DFT results

slab model of the orthorhombic Pca21 ZrO2 (111) surface (free-standing, 5 cation layers), polarization along c, HCl adsorbed on both sides, 3 per side per 46 Å² surface cell by r2SCAN+rVV10 (remark: not checked against measurements) => relative energy of the parent bulk polymorph, referenced to bulk monoclinic P21/c 34.8 meV per cation
amorphous InGaZnO4 with a low mass density of 5.53 g cm⁻³, Zn atom (bonded to 4 O; 3.32 Å from the defect) at an O vacancy (charge 0; the missing O was bonded to 1 In and 2 Ga; nearest metals Ga at 1.5 Å, In at 1.7 Å, Ga at 2.5 Å, Zn at 3.3 Å and In at 3.4 Å) by HSE06 on r2SCAN geometries (remark: such values missed their lab check; a learned potential made the glass) => C_Q(⁶⁷Zn) 21.2 MHz